Simulation summary

r²SCAN+rVV10 predicts that Co<sub>2</sub>Nd<sub>2</sub>NaSi<sub>2</sub> in I4/mmm, #139 (remark: 4f moments left out; the magnetic order is undecided) has a largest atomic moment of 0.59 μB, a magnetisation of 0.09 T, a size of the spin polarisation at Fermi level of 5 % and a lead of parallel spins over the best other order of 0.0 meV per magnetic atom.